First-principles data

According to r2SCAN, TbCuSi [No. 194] has a width of hyperbolic range of 0.18 eV and a mean interband ε2 from 800 to 2500 nm of 31.